Within DFT-PBEsol, Ni3Pt2Co(11-20) [P3m1] (3.9 Å thick film) is found to have a work function φ of 4.95 eV.

Within DFT-PBEsol, a (100) film of TiPd (about 11 Å thick) is found to have a work function φ of 4.25 eV.

A film, in (100) orientation, of iridium(IV) oxide (approximately 9 Å thick) was studied in DFT-r2SCAN, where its work function φ equals 6.47 eV.

Ga4Ni2Ca3(010) [C2/m] (8.6 Å thick film) was studied in DFT (LDA), where its work function φ equals 3.52 eV.

Within DFT-PBEsol, the (100) surface of TaCo3 [I4/mmm] (9.0 Å film) is found to have a work function φ of 4.64 eV.

Pd2Co3Fe(11-20) [P3m1] (7.8 Å thick film) was studied in DFT (LDA), where its work function φ equals 4.67 eV.

Within DFT-HSE06, Ag5SrSe4(100) [Immm] (6.3 Å thick film) is found to have a work function φ of 4.63 eV.

Within DFT-HSE06, AlCo2Zr2(100) [Immm] (6.0 Å thick film) is found to have a work function φ of 4.29 eV.

Within DFT-PBEsol, the (110) surface of Hf2RuRh [P4/mmm] (6.8 Å film) is found to have a work function φ of 4.35 eV.

The (101) surface of Nb5Ga3 [I4/mcm] (6.8 Å film) was studied in r²SCAN+SOC, where its work function φ equals 3.87 eV.

InCuLu(10-10) [P-62m] (6.3 Å thick film) was studied in DFT-PBEsol, where its work function φ equals 3.50 eV.

Within DFT-PBEsol, In2La6N(111) [Fm-3m] (5.8 Å thick film) is found to have a work function φ of 2.90 eV.